DFT results

Mg2TaN3 [C2/m], Sn substituting for Ta, 1 in 6 by hybrid DFT (HSE06) (remark: doubtful: it includes the strain energy of another functional's geometry) => substitution energy 6.54 eV
SrMg2Pd [Cmcm], Ba substituting for Sr, 1 in 8 by DFT (r2SCAN) => substitution energy 0.14 eV
Hf2CoAl8 [P4/mmm], Zr substituting for Hf, 1 in 8 by DFT (PBEsol) => substitution energy -0.39 eV
orthorhombic Rh$_2$Si [No. 62], Al substituting for Si (AlSi), 1 in 8 by r²SCAN+SOC (remark: doubtful: it includes the strain energy of another functional's geometry) => substitution energy 0.15 eV
monoclinic HgP$_2$ [No. 8], Sb substituting for P (SbP) (site 2 of 2), 1 in 24 by r²SCAN+D3(BJ) => substitution energy 0.39 eV
orthorhombic CsLiFeS$_2$ [No. 67], P substituting for S (PS), 1 in 12 by DFT (r2SCAN) => substitution energy 2.32 eV
trigonal Sn$_5$Ge$_4$Si$_3$ [No. 156], Mn substituting for Si (MnSi) (next to 3 Ge and 1 Sn), 1 in 9 by vdW-DF2 (remark: doubtful: it includes the strain energy of another functional's geometry) => substitution energy 0.69 eV
bcc iron [No. 229], substitutional Sb atom (SbFe), 1 in 32 by TM (remark: doubtful: it includes the strain energy of another functional's geometry) => substitution energy -0.08 eV
HgGa4Sb4Te [R3m], As substituting for Sb (site 3 of 4), 1 in 16 by DFT (PBEsol) => substitution energy -0.15 eV
tetragonal ordered Rb$_{0.5}$K$_{0.5}$MgH$_3$ [No. 123], Ba substituting for K (BaK), 1 in 4 by r²SCAN+SOC => substitution energy 0.05 eV
T′-lanthanum cuprate, K substituting for La (KLa), 1 in 10 by DFT (PBEsol) => substitution energy 8.73 eV
rhombohedral ordered Ga$_{0.8}$Al$_{0.2}$P$_{0.2}$Sb$_{0.8}$ [No. 160], Zn substituting for Ga (ZnGa) (site 3 of 4), 1 in 12 by DFT (LDA) (remark: doubtful: it includes the strain energy of another functional's geometry) => substitution energy 0.38 eV